{"compound": "zirconium tin platinum telluride ZrSnPtTe6", "space_group": "Cm, #8", "method": "r2SCAN", "formation energy per atom [eV per atom]": -0.51}
{"compound": "SbBS", "space_group": "R-3m, #166", "method": "rVV10", "formation energy per atom [eV per atom]": 0.42}
{"compound": "Rh7Al intermetallic", "space_group": "Fm-3m, #225", "method": "LDA", "remark": "doubtful: it includes the strain energy of another functional's geometry", "formation energy per atom [eV per atom]": -0.25}
{"compound": "C5H4N2O2", "space_group": "P2_1/m, #11", "method": "MACE-MPA-0+D3(BJ) (machine-learned potential)", "formation energy per atom [eV per atom]": -0.43}
{"compound": "platinum silicide Pt2Si3", "space_group": "P6_3/mmc, #194", "method": "AM05", "formation energy per atom [eV per atom]": -0.60}
{"compound": "Y4PdAu2Zn intermetallic", "space_group": "R-3m, #166", "method": "HSE06", "formation energy per atom [eV per atom]": -0.81}
{"compound": "AlPS2Se2", "space_group": "P1", "method": "RPA@r2SCAN", "remark": "doubtful: it includes the strain energy of another functional's geometry", "formation energy per atom [eV per atom]": -0.65}
{"compound": "tantalum hafnium nitride TaHf7N4", "space_group": "P3m1, #156", "method": "r2SCAN+SOC", "formation energy per atom [eV per atom]": -1.32}